Within CCSD(T)//ωB97X-D3(BJ), GeH2Cl2 + BH3 → GeH3Cl + BH2Cl (gas-phase ligand exchange) (remark: not checked against measurements) is found to have an enthalpy change from reactants to products at 298 K of -30.1 kJ mol⁻¹.

the vapor-phase conversion of RuCl2(CO)2 into Ru(SiH2Cl)Cl3(CO)2 via SiH2Cl2 oxidative addition was studied in PBE0-D3(BJ)//ωB97X-D3(BJ) (ωB97X-V for some structures) (remark: the same calculation in ωB97M-V missed its lab check on transition metals' reaction enthalpies; a species has a lower, rearranged form; a species is a high-lying triplet, not what would really form), where its enthalpy change from reactants to products at 298 K equals 148.7 kJ mol⁻¹.